Calculated properties

monoclinic NaBiO₂ (C2/m, #12) was studied in DFT (PBE), where its shortest interatomic distance involving Bi equals 2.142 Å.